Computed values

| Compound | Symmetry | Case | Functional | Remark | Result |
|---|---|---|---|---|---|
| Ca2TiPt3Si4 | C222 | Co substituting for Pt (4-fold site), 1 in 9 | r²SCAN | - | average DOS within approximately ±0.4 eV of the Fermi level 0.506 states/eV per atom |
| rhombohedral Ta<sub>3</sub>TiVC<sub>5</sub> | R3m | neutral C-site vacancy (site 3 of 5), 40-atom supercell | HISS | - | average DOS within approximately ±0.4 eV of the Fermi level 0.255 states/eV per atom |
| rhombohedral silver gallium telluride | R3m | - | HSE06 | - | average DOS within approximately ±0.4 eV of the Fermi level 0.128 states/eV per atom |
| tetragonal Ba<sub>2</sub>Mg<sub>4</sub>Sn<sub>3</sub>Sb | P-4m2 | neutral Sb-site vacancy, 40-atom supercell | r²SCAN | - | average DOS within approximately ±0.4 eV of the Fermi level 0.212 states/eV per atom |
| YCr2O6 | P-31m | Ni substituting for Cr, 1 in 6 | SCAN+rVV10 | - | average DOS within approximately ±0.4 eV of the Fermi level 0.384 states/eV per atom; DOS spin polarization near E<sub>F</sub> 100 %; total spin moment m<sub>s</sub> of the cell 7 μB; largest local spin magnetic moment μ<sub>spin</sub> 1.757 μB |
| trigonal Hf<sub>3</sub>Ta<sub>2</sub>NbC<sub>6</sub> | P3m1 | - | r2SCAN+SOC | - | average DOS within approximately ±0.4 eV of the Fermi level 0.240 states/eV per atom |
| monoclinic Co<sub>8</sub>Pt<sub>3</sub> | C2/m | - | PBEsol | - | average DOS within approximately ±0.4 eV of the Fermi level 1.123 states/eV per atom; DOS spin polarization near E<sub>F</sub> -55.00 %; Hill-averaged shear modulus G<sub>H</sub> 107.2 GPa; Young's modulus E in the Hill approximation 280.7 GPa; largest local spin magnetic moment μ<sub>spin</sub> 1.754 μB; ν<sub>VRH</sub> 0.309 |
| tetragonal Ti<sub>2</sub>MnPt<sub>2</sub>CuAl<sub>2</sub> | P-4m2 | Ge incorporated on the Al sublattice, 1 out of 8 | r²SCAN | - | average DOS within approximately ±0.4 eV of the Fermi level 0.436 states/eV per atom |
| orthorhombic La<sub>5</sub>Ge<sub>2</sub>Te | Fmmm | neutral interstitial Te, 32-atom supercell | PBEsol | - | average DOS within approximately ±0.4 eV of the Fermi level 0.926 states/eV per atom |
| WPdNi4 | F-43m | - | MVS | - | average DOS within approximately ±0.4 eV of the Fermi level 0.801 states/eV per atom |
| Pd2In3 | P-3m1 | Mn substituting for Pd, 1 in 12 | HSE06 | doubtful | average DOS within approximately ±0.4 eV of the Fermi level 0.259 states/eV per atom; DOS spin polarization near E<sub>F</sub> 0.95 % |
| tetragonal Ba<sub>4</sub>AgIn | P4/mmm | Cd incorporated on the Ag sublattice, 1 out of 4 | r²SCAN | - | average DOS within approximately ±0.4 eV of the Fermi level 0.971 states/eV per atom |
| hexagonal ScCu<sub>3</sub>Ga<sub>2</sub> | P6<sub>3</sub>/mmc | Hf incorporated on the Sc sublattice, 1 out of 6 | HSEsol | - | average DOS within approximately ±0.4 eV of the Fermi level 0.278 states/eV per atom |
| monoclinic Pd<sub>4</sub>BiSe | C2/m | Ag incorporated on the Pd sublattice (next to 1 Bi, 7 Pd and 3 Se), 1 out of 16 | r²SCAN | - | average DOS within approximately ±0.4 eV of the Fermi level 0.476 states/eV per atom |
| orthorhombic nickel trialuminide | Pnma | Sn incorporated on the Ni sublattice, 1 out of 8 | BEEF-vdW | - | average DOS within approximately ±0.4 eV of the Fermi level 0.273 states/eV per atom |
| tetragonal ThSiSe | I4/mmm | - | HSE06 | doubtful | average DOS within approximately ±0.4 eV of the Fermi level 0.114 states/eV per atom |
| tetragonal WRu<sub>3</sub>CoSi<sub>5</sub> | P4mm | Fe incorporated on the Ru sublattice (next to 1 Co, 4 Ru, 8 Si and 1 W), 1 out of 12 | HSE06 | - | average DOS within approximately ±0.4 eV of the Fermi level 0.345 states/eV per atom |
| tetragonal Ca<sub>2</sub>Ni<sub>3</sub>AgSb<sub>4</sub> | P-4m2 | - | r²SCAN | - | average DOS within approximately ±0.4 eV of the Fermi level 0.471 states/eV per atom |
| hexagonal Hf<sub>4</sub>Al<sub>3</sub> | P6/mmm | (0001) biaxial strain, ε<sub>∥</sub> = +3% | r²SCAN | - | average DOS within approximately ±0.4 eV of the Fermi level 0.443 states/eV per atom |
| tetragonal Y<sub>3</sub>Zn | P4/mmm | neutral Y-site vacancy (4-fold site), 32-atom supercell | r²SCAN | - | average DOS within approximately ±0.4 eV of the Fermi level 1.240 states/eV per atom |
| tetragonal PtNi<sub>5</sub>Se<sub>8</sub> | I-4m2 | neutral interstitial Se, 28-atom supercell | LDA | - | average DOS within approximately ±0.4 eV of the Fermi level 0.653 states/eV per atom |
| cubic PtIn<sub>2</sub> | Fm-3m | Sn incorporated on the Pt sublattice, with 25% tin | PBEsol+SOC | - | average DOS within approximately ±0.4 eV of the Fermi level 0.335 states/eV per atom |
| tetragonal Cu<sub>2</sub>AsO<sub>4</sub> | I4<sub>1</sub>/amd | neutral interstitial O, 28-atom supercell | r²SCAN | - | average DOS within approximately ±0.4 eV of the Fermi level 0.217 states/eV per atom; DOS spin polarization near E<sub>F</sub> -99.41 %; total spin moment m<sub>s</sub> of the cell 6 μB; largest local spin magnetic moment μ<sub>spin</sub> 0.592 μB |
| YCu4Ga | Cmmm | - | PBEsol | - | average DOS within approximately ±0.4 eV of the Fermi level 0.486 states/eV per atom |